r²SCAN+rVV10 run on Si16Sb8As30Te9 [P-3] finished: shear modulus = 15 GPa, Young's modulus = 39 GPa
r²SCAN+U run on MnMgCs2F6 [P4/mmm] finished: calculated band gap = 5.5 eV